Computed values

According to r²SCAN, MnNi6Al [P4/mmm] has a formation enthalpy of -0.32 eV atom⁻¹.
At the r²SCAN level, Al [R-3m] shows a crystal density of 1.920 g/cm³, a mean distance to the closest neighbouring atom of 2.609 Å, a lattice constant a of 7.092 Å, a c of 19.29 Å and an average Al-site bond length (first coordination sphere) of 2.687 Å. Experimentally, Al (fcc, Fm-3m) has a density of 2.7 g/cm³.
According to rVV10, monoclinic BiBr6Cr [C2] has a conduction-band effective mass of 1.56 mₑ.
According to PET-OMat-S (machine-learned potential), hexagonal Ga2Se3 [P61] ((10-10) plane strained biaxially by -0.5%) has an energy relative to the unstrained structure of 0.277 meV/atom and a ⟨σ∥⟩ (tension positive) of -0.338 GPa.
According to SevenNet-l3i5 (machine-learned potential), HfCr2N [Cmmm] (remark: doubtful: the cell is unstable against strain in DFT) has a Hill-averaged shear modulus GH of 60.73 GPa, a Hill Young's modulus EH of 164.5 GPa, a Poisson's ratio (Voigt–Reuss–Hill average) of 0.354, a longitudinal wave speed cL in a polycrystal of 5.237 km/s, a polycrystalline shear wave velocity of 2.487 km/s and a Debye temperature (elastic) of 358.6 K.
According to HSE, SrIn [P63/mmc] has a calculated Eg of 0.00 eV.
At the rSCAN level, MgCdO2 [P4/mmm] shows a calculated Eg of 1.02 eV.
At the HSE level, rhombohedral B2BiO7SbSr [R3] shows a conduction-band effective mass of 0.58 mₑ.